## Co2FeSi (Fm-3m), (110) surface
r2SCAN meta-GGA results
remark: on (110), O next to Fe, H to Co and Fe
activation barrier E_a for dissociative adsorption of H2O(g) calculated with the r2SCAN functional: 0.16 eV
dissociation barrier of adsorbed H2O (r2SCAN): 0.68 eV
TS energy for H2O bond scission calculated with the r2SCAN meta-GGA: 0.16 eV